Q: What does DFT-r2SCAN give for a Hf_V center (site 3 of 3) in Ba₂V₃O₉ (No. 4) (on 1 of 6 sublattice sites)?
A: The unit-cell parameter a is 8.273 Å, the b is 6.044 Å, the lattice parameter c is 9.367 Å, the mean dopant–nearest-neighbour distance is 2.042 Å and the ΔV/V (per-atom volumes) is 2.262 %.

Q: What does r²SCAN+D3(BJ) give for CdAl2SnO6 (P-3m1)?
A: The unit-cell parameter a is 3.155 Å and the lattice parameter c is 13.36 Å.

Q: What does DFT-r2SCAN give for Sb substituting for Mg in Rb3MgH5 (I4/mcm) (1 in 4)?
A: The unit-cell parameter a is 7.974 Å, the lattice parameter c is 12.39 Å, the average distance from the impurity site to the 4 nearest atoms is 2.017 Å and the ΔV/V (per-atom volumes) is 3.032 %.

Task: estimate the DFT-PBEsol result for Na substituting for Y in A-type Y2O3 (P-3m1) (1 in 18).
Answer: unit-cell parameter a 3.649 Å, lattice parameter c 5.791 Å, average distance from the impurity site to the 7 nearest atoms 2.555 Å and ΔV/V (per-atom volumes) 0.807 %

Task: estimate the r²SCAN+rVV10 result for Si substituting for Bi (site 3 of 3) in Bi3InS6 (Cm) (1 in 9).
Answer: unit-cell parameter a 6.821 Å, b 3.922 Å, lattice parameter c 18.99 Å, average distance from the impurity site to the 6 nearest atoms 2.962 Å and ΔV/V (per-atom volumes) 0.234 %

Q: What does DFT-r2SCAN give for a Pb_Ag center in Ba₂AgZn₄Al₃ (No. 115) (on 1 of 4 sublattice sites)?
A: The unit-cell parameter a is 4.615 Å, the lattice parameter c is 10.79 Å, the average distance from the impurity site to the 4 nearest atoms is 2.765 Å and the ΔV/V (per-atom volumes) is 1.011 %.

Q: What does DFT-r2SCAN give for Ba₂Ga₃Si (No. 187)?
A: The unit-cell parameter a is 4.323 Å and the lattice parameter c is 10.32 Å.

Q: What does DFT-r2SCAN give for TiW₂Mn (No. 216)?
A: The unit-cell parameter a is 6.144 Å.

Task: estimate the DFT-r2SCAN result for a Na_Si center in Nb₃Si₂ (No. 127) (on 1 of 12 sublattice sites).
Answer: unit-cell parameter a 6.789 Å, lattice parameter c 3.489 Å, average distance from the impurity site to the 9 nearest atoms 2.741 Å and ΔV/V (per-atom volumes) 1.240 %

Task: estimate the DFT-r2SCAN result for a Ca_Mg center in MgZr₉In₂ (No. 123) (on 1 of 4 sublattice sites).
Answer: unit-cell parameter a 4.490 Å, lattice parameter c 13.45 Å, average distance from the impurity site to the 12 nearest atoms 3.250 Å and ΔV/V (per-atom volumes) 1.113 %

Task: estimate the DFT-r2SCAN result for a Be_Pt center in tetragonal platinum(II) sulfide (on 1 of 16 sublattice sites).
Answer: unit-cell parameter a 3.482 Å, lattice parameter c 6.106 Å, average distance from the impurity site to the 4 nearest atoms 2.233 Å and ΔV/V (per-atom volumes) -0.875 %

Q: What does DFT-r2SCAN give for Sc₂BiTe (No. 160)?
A: The unit-cell parameter a is 4.127 Å and the lattice parameter c is 21.69 Å.